Crystal & Symmetry & Theory & Result & measured \\
\hline
Sr2WO6 & P2_1/c, monoclinic & r²SCAN+rVV10 & density 5.32 g/cm3; E_compound − E_competing phases 110 meV atom⁻¹; cohesive energy per atom 5.85 eV/atom & - \\
Rb3KSr3BiC4O12SF3 & Pmm2, orthorhombic & rev-vdW-DF2 & density 3.78 g/cm3; E_compound − E_competing phases 30 meV atom⁻¹ & - \\
BiCs & P2_12_12_1, orthorhombic & r²SCAN+rVV10 & density 5.76 g/cm3; E_compound − E_competing phases -41 meV atom⁻¹; cohesive energy per atom 2.20 eV/atom & - \\
cubic hafnium oxide & Fm-3m, cubic & r²SCAN & density 10.86 g/cm3; E_compound − E_competing phases 78 meV atom⁻¹; cohesive energy per atom 7.77 eV/atom & density 10.3 g/cm³ (fluorite, high-temperature phase); HfO2 (monoclinic, P21/c): cohesive energy 7.81 eV per atom (atomization enthalpy at 298 K, thermochemical cycle) \\
calcium pyroborate & P2_1/c, monoclinic & r²SCAN & density 2.75 g/cm3; E_compound − E_competing phases 6 meV atom⁻¹; cohesive energy per atom 6.48 eV/atom & density 2.85 g/cm³ \\
Sb2Te3 & C2/m & rev-vdW-DF2 & density 6.40 g/cm3; E_compound − E_competing phases 42 meV atom⁻¹; electronic DOS g(E_F) 0.01 per eV per atom & Sb2Te3 (R-3m): density 6.5 g/cm³ (300 K) \\
MgSc2O & R-3m, rhombohedral & r²SCAN & density 3.13 g/cm3; E_compound − E_competing phases 60 meV atom⁻¹; cohesive energy per atom 4.73 eV/atom; electronic DOS g(E_F) 0.63 per eV per atom & - \\
chalcopyrite-type BeSiP2 & - & r²SCAN & density 2.46 g/cm3; cohesive energy per atom 4.26 eV/atom & - \\
Ba4SrO5 & I4/m & r²SCAN & density 5.82 g/cm3; E_compound − E_competing phases 15 meV atom⁻¹; cohesive energy per atom 5.20 eV/atom & - \\
MgCd4Ge2Te4Se3 & P3m1 & r²SCAN & density 5.42 g/cm3; E_compound − E_competing phases 47 meV atom⁻¹ & - \\
LiCu3Ge2O6 & R-3c & r²SCAN & density 5.86 g/cm3; E_compound − E_competing phases -27 meV atom⁻¹; cohesive energy per atom 4.61 eV/atom & - \\
ErCsO2 & I-42d, tetragonal & r²SCAN & density 5.98 g/cm3; E_compound − E_competing phases 56 meV atom⁻¹ & - \\
Sc4GeS3 & P4/mmm & r²SCAN & density 3.89 g/cm3; E_compound − E_competing phases 37 meV atom⁻¹; electronic DOS g(E_F) 0.39 per eV per atom & - \\
Zr3Ni2S6 & R3c, rhombohedral & r²SCAN+rVV10 & density 4.83 g/cm3; E_compound − E_competing phases 6 meV atom⁻¹; cohesive energy per atom 5.72 eV/atom & - \\
Mo3N2 & P6_3/mmc, hexagonal & r²SCAN & density 9.31 g/cm3; E_compound − E_competing phases 95 meV atom⁻¹; cohesive energy per atom 5.64 eV/atom; electronic DOS g(E_F) 0.63 per eV per atom & - \\
ScAsTe3 & Pnma, orthorhombic & r²SCAN+rVV10 & density 5.41 g/cm3; E_compound − E_competing phases 48 meV atom⁻¹; cohesive energy per atom 3.63 eV/atom & - \\
ordered In0.75Al0.25N & Cm, monoclinic & r²SCAN+rVV10 & density 6.31 g/cm3; E_compound − E_competing phases 66 meV atom⁻¹; cohesive energy per atom 4.32 eV/atom & - \\
Ti9AlMg2N12 & P-3m1, trigonal & r²SCAN & density 4.96 g/cm3; E_compound − E_competing phases 36 meV atom⁻¹; cohesive energy per atom 6.21 eV/atom; electronic DOS g(E_F) 0.30 per eV per atom & - \\
tellurium dioxide & Pca2_1, orthorhombic & r²SCAN+D4 & density 5.95 g/cm3; E_compound − E_competing phases 74 meV atom⁻¹ & TeO2 (paratellurite, P41212): density 5.99 g/cm³ (298 K) \\
Ag3Rb4O2 & P321, trigonal & r²SCAN+rVV10 & density 4.76 g/cm3; E_compound − E_competing phases 206 meV atom⁻¹; cohesive energy per atom 2.60 eV/atom; electronic DOS g(E_F) 0.47 per eV per atom & - \\
zirconium nitride & P6_3/mmc, hexagonal & HSE06 & density 7.35 g/cm3 & ZrN (cubic, Fm-3m): density 7.3 g/cm³ (293 K) \\
monoclinic indium tantalate & - & r²SCAN & density 8.23 g/cm3; E_compound − E_competing phases -58 meV atom⁻¹; cohesive energy per atom 6.25 eV/atom & - \\
HfAl2Si & I4/mmm & r²SCAN & density 6.66 g/cm3; E_compound − E_competing phases 34 meV atom⁻¹; cohesive energy per atom 4.98 eV/atom; electronic DOS g(E_F) 0.36 per eV per atom & - \\
ordered ScInTe1.5Se0.5 & R3m, rhombohedral & r²SCAN & density 5.49 g/cm3; E_compound − E_competing phases 55 meV atom⁻¹; cohesive energy per atom 3.85 eV/atom; electronic DOS g(E_F) 0.06 per eV per atom & - \\
PbMg4GeV2O12 & I212121 & r²SCAN & density 4.71 g/cm3; cohesive energy per atom 5.40 eV/atom & - \\
Bi2Ir3S2 & R-3m, rhombohedral & r²SCAN & density 12.66 g/cm3; E_compound − E_competing phases 214 meV atom⁻¹; cohesive energy per atom 4.63 eV/atom; electronic DOS g(E_F) 0.35 per eV per atom & - \\
rutile TiO2 & P42/mnm & r²SCAN+U & density 4.23 g/cm3; E_compound − E_competing phases 8 meV atom⁻¹ & density 4.25 g/cm³ (rutile, synthetic) \\
MgSi8N10 & C2/m, monoclinic & r²SCAN & density 2.48 g/cm3; cohesive energy per atom 5.60 eV/atom & - \\
kesterite-type ZnCu2GeTe4 & - & r²SCAN & density 5.92 g/cm3; E_compound − E_competing phases 9 meV atom⁻¹; cohesive energy per atom 3.01 eV/atom & ZnCu2GeTe4 (stannite, I-42m): density 6.067 g/cm³ (300 K, X-ray) \\
Au2InAlTe4 & I-4 & r²SCAN+rVV10 & density 6.98 g/cm3; E_compound − E_competing phases 46 meV atom⁻¹; cohesive energy per atom 3.27 eV/atom & - \\
Fe5Lu9C9 & P2_1/m, monoclinic & r²SCAN & density 9.88 g/cm3; E_compound − E_competing phases 60 meV atom⁻¹; cohesive energy per atom 6.02 eV/atom; electronic DOS g(E_F) 0.26 per eV per atom & - \\
HfLuHO3 & R3m, rhombohedral & r²SCAN & density 10.08 g/cm3; E_compound − E_competing phases 62 meV atom⁻¹; cohesive energy per atom 6.67 eV/atom & - \\